DFT results

CdPbS₂ in No. 12 | PET-OMat-S (machine-learned potential) (remark: doubtful: the cell and its end members may not have kept one structure) | energy of mixing from PbS and CdS in the Fm-3m structure 22.81 meV/atom